DFT results

C2H4 adsorbate on the clean (111) surface of copper (molecular adsorbate, areal density 1.14 nm⁻²) was studied in RPBE, where its shortest bond from adsorbate C to surface Cu equals 2.38 Å.